First-principles data

1. Sr3Ta2O8 (R-3m): mBJ electron effective mass m* 0.52 mₑ